First-principles data

HSE06 gives ZnNiCoF₆ [P3̄1c] a computed direct band gap of 4.96 eV.